DFT results

formula & space group & method & result \\
\hline
(NH$_4$)$_2$NbCl$_6$ & Fm$\bar{3}$m, #225 & HSE06 & theoretical least direct gap 1.65 eV \\
La$_4$BiTe$_3$ & R$\bar{3}$m, #166 & r2SCAN+rVV10 & states at the Fermi level 0.58 per eV per atom \\
Sc$_6$SeS$_5$ & C2/m, #12 & HSE06 & theoretical band gap 0.00 eV \\
Y$_6$Ag$_5$Bi & Immm, #71 & r2SCAN & colour CIELAB (L*) 72; colour CIELAB (a*) 2; colour CIELAB (b*) 5; colour CIELAB (C*) 5 \\